Computed values

| Compound | Symmetry | System | experiment | Theory | Result |
|---|---|---|---|---|---|
| Y4CN | C2/m | - | - | r²SCAN, from the Fermi surface | mean plasma frequency 2.77 eV |
| quartz-type boron orthophosphate | P3_121, no. 152 | - | - | DFT-r2SCAN | lattice thermal conductivity in its best direction at 300 K by the Boltzmann equation in r2SCAN 21.67 W/(m K) |
| CsCl-type TcTi | - | - | - | DFT-r2SCAN | energy of formation -0.53 eV per atom |
| Hg2GeSe4 | I-4, no. 82 | - | - | GLLB-SC | computed excess of the least direct gap over the band gap in GLLB-SC 0.00 eV |
| Ce4MgN5 | I4/m | - | - | DFT-r2SCAN | net moment 0.25 μB per atom |
| Ti3CdN2 | P6_3/mmc, no. 194 | - | - | DFT-r2SCAN | net moment 0.00 μB per atom |
| Ba3TeO4Br2 | Amm2 | - | - | DFT-HSE06 | computed band gap 4.46 eV |
| MgKP | P4/nmm, no. 129 | - | - | HSE06 with spin-orbit coupling, on the junction's k-mesh | computed band gap of the junction's crystal, with spin-orbit coupling 2.48 eV |
| In3Se2S2 | C2/m, no. 12 | - | - | r²SCAN+rVV10 | spin polarisation of the current, negative for the minority spin 0.00 %; root-mean-square Fermi velocity 8.20 10⁵ m/s; lowest plasma frequency of any direction 1.80 eV; resistivity times mean free path 33.2 10⁻¹⁶ Ω m²; resistivity times mean free path, along the best axis 24.4 10⁻¹⁶ Ω m²; resistivity times mean free path, along the worst axis 117.1 10⁻¹⁶ Ω m² |
| Cu3NbTe2Se2 | Cmm2 | - | - | DFT-r2SCAN | lattice thermal conductivity along a at 300 K by the Boltzmann equation in r2SCAN 4.97 W/(m K); lattice thermal conductivity along b at 300 K by the Boltzmann equation in r2SCAN 4.93 W/(m K); lattice thermal conductivity along c at 300 K by the Boltzmann equation in r2SCAN 4.59 W/(m K); free path beyond which half of the heat is carried at 300 K by the Boltzmann equation in r2SCAN 76.2 nm; mean lattice thermal conductivity with one isotope of each element at 300 K by the Boltzmann equation in r2SCAN 4.91 W/(m K); share of the heat-carrying phonons' scattering that is by four-phonon collisions at 300 K by the Boltzmann equation in r2SCAN 8.8 % |
| Zr3CBi | Cmcm, no. 63 | gap: HSE06 | - | PBEsol, with independent particles | thickness for an optical density of 3 at 193 nm 43 nm; film's refractive index n at 193 nm 1.76; film's extinction coefficient k at 193 nm 2.47 |
| chalcopyrite cadmium germanium diphosphide | - | - | band gap 1.8 eV (chalcopyrite, 298 K) | DFT-HSE06 | computed band gap 1.67 eV |